Calculated properties

Q: What does r²SCAN+rVV10 with HSE06 band edges give for the hexagonal CdS(10-10)/monoclinic TaON(11-1) heterojunction?
A: The valence offset (film less substrate) is 0.817 eV and the conduction offset (film less substrate) is -0.0684 eV.